DFT (r2SCAN) run on a-InGaZnO4 obtained at a quenching rate of 3 K ps⁻¹, In atom (bonded to 5 O; 3.16 Å from the defect) at an O vacancy holding one H (charge +1; as H on metal; the missing O was bonded to 1 In and 2 Ga; nearest metals Ga at 1.5 Å, Ga at 2.0 Å, In at 2.5 Å, In at 3.2 Å and Ga at 3.6 Å) (remark: such values missed their lab check, which had only other elements; a learned potential made the glass; includes a lasting rearrangement of the glass) finished: ¹¹⁵In quadrupolar coupling constant C_Q = -149 MHz, asymmetry parameter η of the electric field gradient tensor = 0.84
LAK on r²SCAN geometries run on amorphous indium gallium zinc oxide with an atomic ratio of In:Ga:Zn = 5:1:6, In atom (bonded to 5 O at 2.05 to 2.25 Å), defect-free quenched configuration #2 (remark: such values missed their lab check, which had only other elements; a learned potential made the glass) finished: ¹¹⁵In quadrupolar coupling constant C_Q = 150 MHz
LAK on r²SCAN geometries run on amorphous indium gallium zinc oxide with an atomic ratio of In:Ga:Zn = 1:1:2, In atom (bonded to 6 O at 2.11 to 2.37 Å), defect-free quenched configuration #4 (remark: such values missed their lab check, which had only other elements; a learned potential made the glass; the sign means little, as η is near 1) finished: ¹¹⁵In quadrupolar coupling constant C_Q = -155 MHz
DFT (r2SCAN) run on amorphous indium gallium zinc oxide with an atomic ratio of In:Ga:Zn = 4:1:1, In atom (bonded to 6 O; 3.77 Å from the defect) (the higher in coupling of 2 such) at an O vacancy (charge +2; the missing O was bonded to 2 In, 1 Ga and 1 Zn; nearest metals Ga at 2.3 Å, In at 2.3 Å, In at 2.5 Å, Zn at 2.7 Å and In at 3.6 Å) (remark: such values missed their lab check, which had only other elements; a learned potential made the glass; includes a lasting rearrangement of the glass) finished: ¹¹⁵In quadrupolar coupling constant C_Q = 282 MHz, asymmetry parameter η of the electric field gradient tensor = 0.88
DFT (r2SCAN) run on amorphous indium gallium zinc oxide with an atomic ratio of In:Ga:Zn = 1:2:1, In atom (bonded to 6 O; 3.54 Å from the defect) at an O vacancy (charge +2; the missing O was bonded to 1 In and 2 Ga; nearest metals Ga at 2.1 Å, In at 2.4 Å, Ga at 2.5 Å, Ga at 3.2 Å and Ga at 3.4 Å) (remark: such values missed their lab check, which had only other elements; a learned potential made the glass) finished: ¹¹⁵In quadrupolar coupling constant C_Q = 324 MHz, asymmetry parameter η of the electric field gradient tensor = 0.79
HSE06 on r²SCAN geometries run on a-In-Zn-O (cation ratio In:Zn = 1:3), In atom (bonded to 6 O; 3.74 Å from the defect) at an O vacancy holding one H (charge -1; as H on metal; the missing O was bonded to 1 In and 3 Zn; nearest metals In at 1.4 Å, Zn at 1.8 Å, Zn at 2.1 Å, Zn at 2.7 Å and Zn at 3.3 Å) (remark: such values missed their lab check, which had only other elements; a learned potential made the glass; it may ionize in a larger cell; metals trap two of the electrons, and in HSE06 such forms are almost never as stable as charge +1) finished: ¹¹⁵In quadrupolar coupling constant C_Q = 71 MHz
LAK on r²SCAN geometries run on amorphous indium gallium zinc oxide with an atomic ratio of In:Ga:Zn = 2:1:1, In atom (bonded to 5 O; to 6 O without the defect; 3.91 Å from the defect) at an O vacancy holding one H (charge +1; as H on metal; the missing O was bonded to 2 Ga and 1 Zn; nearest metals Ga at 1.9 Å, Zn at 1.9 Å, Ga at 2.4 Å, Ga at 2.4 Å and Ga at 3.4 Å) (remark: such values missed their lab check, which had only other elements; a learned potential made the glass) finished: ¹¹⁵In quadrupolar coupling constant C_Q = 293 MHz
LAK on r²SCAN geometries run on amorphous indium gallium zinc oxide with an atomic ratio of In:Ga:Zn = 3:2:1, In atom (bonded to 5 O; to 6 O without the defect; 3.09 Å from the defect) at interstitial H (charge +1; as a hydroxyl; nearest metals Ga at 2.4 Å, In at 2.6 Å, In at 2.9 Å, In at 2.9 Å and In at 3.1 Å) (remark: such values missed their lab check, which had only other elements; a learned potential made the glass; includes a lasting rearrangement of the glass; the sign means little, as η is near 1) finished: ¹¹⁵In quadrupolar coupling constant C_Q = -271 MHz
DFT (r2SCAN) run on amorphous In-Ga-Zn oxide (In:Ga:Zn = 2:1:3), In atom (bonded to 6 O; 3.59 Å from the defect) at interstitial H (charge -1; as H on metal; nearest metals Zn at 1.7 Å, In at 2.0 Å, Zn at 3.0 Å, In at 3.0 Å and Zn at 3.5 Å) (remark: such values missed their lab check, which had only other elements; a learned potential made the glass; usually not the lowest form at this charge) finished: ¹¹⁵In quadrupolar coupling constant C_Q = 105 MHz, asymmetry parameter η of the electric field gradient tensor = 0.52
HSE06 on r²SCAN geometries run on amorphous indium gallium zinc oxide with an atomic ratio of In:Ga:Zn = 3:1:2, In atom (bonded to 5 O; 3.96 Å from the defect) at an O vacancy (charge +2; the missing O was bonded to 1 In, 1 Ga and 2 Zn; nearest metals Zn at 2.0 Å, Zn at 2.3 Å, In at 2.6 Å, Ga at 2.6 Å and In at 3.3 Å) (remark: such values missed their lab check, which had only other elements; a learned potential made the glass) finished: ¹¹⁵In quadrupolar coupling constant C_Q = -160 MHz
DFT (r2SCAN) run on a-In-Ga-O (cation ratio In:Ga = 2:1), In atom (bonded to 5 O and 1 H; to 6 O without the defect; 2.18 Å from the defect) at an O vacancy holding two H (charge +2; as one H on metal and a hydroxyl; the missing O was bonded to 4 In; nearest metals In at 2.1 Å, In at 2.2 Å, In at 2.3 Å, In at 2.6 Å and In at 3.6 Å) (remark: such values missed their lab check, which had only other elements; a learned potential made the glass; the sign means little, as η is near 1) finished: ¹¹⁵In quadrupolar coupling constant C_Q = 218 MHz, asymmetry parameter η of the electric field gradient tensor = 0.90
DFT (r2SCAN) run on amorphous indium gallium zinc oxide with an atomic ratio of In:Ga:Zn = 2:2:1, In atom (bonded to 5 O; 2.48 Å from the defect) at interstitial H (charge -1; as a hydroxyl; nearest metals Zn at 2.4 Å, Ga at 2.5 Å, In at 2.5 Å, In at 3.0 Å and Ga at 3.2 Å) (remark: such values missed their lab check, which had only other elements; a learned potential made the glass; it may ionize in a larger cell; metals trap two of the electrons, and in HSE06 such forms are almost never as stable as charge +1) finished: ¹¹⁵In quadrupolar coupling constant C_Q = -161 MHz, asymmetry parameter η of the electric field gradient tensor = 0.78